First-principles data

Q: What does DFT-LDA give for ordered Cs0.5K0.5CaSb (Pmmm)?
A: The density of electronic states g(E) within roughly 0.2 eV on either side of the Fermi level is 0.299 states/eV per atom.

Task: estimate the GGA-PBE result for Ni2InSb (Immm) (at 2 GPa).
Answer: density of electronic states g(E) within roughly 0.2 eV on either side of the Fermi level 0.550 states/eV per atom and Fermi-surface average of vF 4.710 10⁵ m/s

Q: What does r²SCAN give for W3Al (Pm-3n)?
A: The density of electronic states g(E) within roughly 0.2 eV on either side of the Fermi level is 0.389 states/eV per atom, the Hill shear modulus is 155.0 GPa, the Young's modulus E in the Hill approximation is 389.9 GPa, the elastic constant C11 is 543.2 GPa, the elastic constant C12 is 130.2 GPa and the elastic constant C44 is 127.8 GPa.

Task: estimate the GGA-PBE result for FeCoB2 (I-4m2).
Answer: density of electronic states g(E) within roughly 0.2 eV on either side of the Fermi level 0.509 states/eV per atom, DOS spin polarization near EF -47.26 % and highest spin magnetic moment among all atomic sites 1.578 μ_B

Task: estimate the GFN1-xTB (tight binding) result for ordered Si2.5Ge0.5C2 (P3m1) (at p = 8 GPa).
Answer: density of electronic states g(E) within roughly 0.2 eV on either side of the Fermi level 0.175 states/eV per atom

Task: estimate the GGA-PBEsol result for ordered Zr0.5Ti0.5Si2 (Amm2) (at p = 8 GPa).
Answer: density of electronic states g(E) within roughly 0.2 eV on either side of the Fermi level 0.222 states/eV per atom

Q: What does r²SCAN give for ordered Si0.5Ge0.125Sn0.375 (R3m) (biaxially strained by +1.6% in the (0001) plane)?
A: The density of electronic states g(E) within roughly 0.2 eV on either side of the Fermi level is 0.131 states/eV per atom.

Q: What does r²SCAN give for ordered Zr0.5Ti0.5N (C2/m)?
A: The density of electronic states g(E) within roughly 0.2 eV on either side of the Fermi level is 0.399 states/eV per atom.

Q: What does GGA-PBE give for TiAl2 (Immm) (with the lattice vectors of NiAl2)?
A: The density of electronic states g(E) within roughly 0.2 eV on either side of the Fermi level is 1.359 states/eV per atom and the Fermi-surface average of vF is 2.514 10⁵ m/s.

Task: estimate the LDA (VWN) result for ordered Hf0.5Ti0.5Si (Cmmm).
Answer: density of electronic states g(E) within roughly 0.2 eV on either side of the Fermi level 0.519 states/eV per atom

Task: estimate the rSCAN result for NaBiTe2 (P4/mmm).
Answer: density of electronic states g(E) within roughly 0.2 eV on either side of the Fermi level 0.163 states/eV per atom

Task: estimate the PBE+D3(BJ) result for romarchite (stannous oxide) (biaxially strained by -0.75% in the (001) plane).
Answer: density of electronic states g(E) within roughly 0.2 eV on either side of the Fermi level 0.044 states/eV per atom, strain energy 1.098 meV atom⁻¹ and average in-plane stress (tensile positive) -1.239 GPa

Q: What does GGA-PBEsol give for La2CdSiO6 (P4/mmm) (with the lattice vectors of La2CoSiO6) (remark: doubtful)?
A: The density of electronic states g(E) within roughly 0.2 eV on either side of the Fermi level is 0.105 states/eV per atom.

Task: estimate the PBE+D3 result for SnCuO2 (P4mm) (at p = 4 GPa).
Answer: density of electronic states g(E) within roughly 0.2 eV on either side of the Fermi level 0.487 states/eV per atom and Fermi-surface average of vF 3.318 10⁵ m/s

Task: estimate the r²SCAN result for calcium disilicide (I41/amd).
Answer: density of electronic states g(E) within roughly 0.2 eV on either side of the Fermi level 0.247 states/eV per atom and total energy with respect to the R-3m structure 27.80 meV atom⁻¹

Task: estimate the GGA-PBE result for BaNi2AsBi (I4mm).
Answer: density of electronic states g(E) within roughly 0.2 eV on either side of the Fermi level 0.718 states/eV per atom